{"compound": "CoRh2Se3S", "space_group": "R-3m", "method": "DFT (r2SCAN)", "mixing enthalpy with respect to Fd-3m CoRh2S4 and Fd-3m CoRh2Se4 [meV per atom]": 9.391}